Calculated properties

With DFT (r2SCAN), we obtain for Ca₂PtAu (No. 123) a ⟨vF⟩ of 6.941 10⁵ m/s.

With HISS, we obtain for Sc₂PdAu (No. 123) a ⟨vF⟩ of 7.619 10⁵ m/s.